According to optB88-vdW//rev-vdW-DF2, the reaction of adsorbed cyclo[C(CH₃)(O)CHCHCHCH] with adsorbed O to adsorbed cyclo[C(CH₃)(O)CHCCHCH] and OH on Rh(100) (remark: the same calculation in rev-vdW-DF2 missed its lab check) has a transition-state energy relative to the separately adsorbed reactants of 1.51 eV.
According to optB88-vdW//rev-vdW-DF2, the reaction RuH₂(PF₃)₄* + H* → RuH(PF₃)₄* + H₂* on Al-terminated RuAl(100) precovered with 13.6 H per nm² (surface cell area 1.61 nm²) (remark: the same calculation in rev-vdW-DF2 missed its lab check on clean surfaces' barriers; an adsorbed state may be short-lived; it may split as it lands) has a transition-state energy relative to the separately adsorbed reactants of 0.32 eV.
At the rev-vdW-DF2 level, the reaction Ru(C6H6)(chd)* + O* → Ru(chd)* + cyclo[CH(O)CHCHCHCHCH]* on Ru(0001) precovered with 7.5 O per nm² (1.59 nm² cell, chd: 1,3-cyclohexadiene) (remark: this method missed its lab check on clean surfaces' barriers; the path may rise further; only an estimate, as no saddle converged) shows a transition-state energy relative to the separately adsorbed reactants of 0.94 eV.
At the r²SCAN+rVV10//rev-vdW-DF2 level, the reaction of adsorbed cyclo[CCH(O)CH₂CH₂CHCHCH₂CH₂] with adsorbed O to adsorbed cyclo[CCH(O)CH₂CH₂CCHCH₂CH₂] and OH on Ir(100) (remark: the same calculation in rev-vdW-DF2 missed its lab check) shows a transition-state energy relative to the separately adsorbed reactants of 1.24 eV.
At the rev-vdW-DF2 level, the step MoO₂Cl₂* + Al* → MoO₂Cl* + AlCl* on Mo(321) with a preadsorbed Al coverage of 5.4 nm⁻² (surface cell area 1.11 nm²) (remark: this method missed its lab check on clean surfaces' barriers; it may split as it lands) shows a transition-state energy relative to the separately adsorbed reactants of 0.41 eV.